- Y2PtN2 [I4/mmm, No. 139]: DFT-r2SCAN ρλ along the worst axis 215 ×10⁻¹⁶ Ω m²
- Ca3Zn4Ge4 [Immm, No. 71]: DFT-r2SCAN ρλ along the worst axis 152 ×10⁻¹⁶ Ω m²